Computed values

r2SCAN predicts that Zr4SnC2Se in #187 has an average DOS within approximately ±0.2 eV of the Fermi level of 0.349 states/eV per atom.
HSEsol predicts that tantalum monoboride in #63 ((001) plane strained biaxially by +1.6%, remaining dimensions unchanged) has an average DOS within approximately ±0.2 eV of the Fermi level of 0.193 states/eV per atom, a Fermi-surface average of vF of 7.152 10⁵ m/s, a ΔE vs. the undeformed cell of 12.95 meV per atom and a ⟨σ∥⟩ (tension positive) of 11.28 GPa.
PBEsol gives MgLa2Al7 in #115 a bulk resistivity at room temperature of 33 μΩ·cm.
HSE06 gives ordered ZnS0.6Te0.4 in #5 a volume of 23 Å3/atom.